Simulation summary

Co3GeSi2 (P2_1, #4); r2SCAN meta-GGA; theoretical density 7.68 g cm⁻³; formation energy ΔE_cp relative to the most competing phases 43 meV/atom; cohesive energy (E_coh) 4.88 eV per atom; total DOS at the Fermi energy 0.18 per eV per atom
nickel aluminum oxide (Ni4Al5O) (P-4m2, #115); r2SCAN meta-GGA; theoretical density 5.37 g cm⁻³; formation energy ΔE_cp relative to the most competing phases 122 meV/atom; cohesive energy (E_coh) 4.93 eV per atom; total DOS at the Fermi energy 0.34 per eV per atom